r²SCAN gives CoFeBi2O8 (space group Cmmm, #65) (remark: doubtful: two programs disagree under PBEsol) an Im(ñ) at 589 nm of 1.390.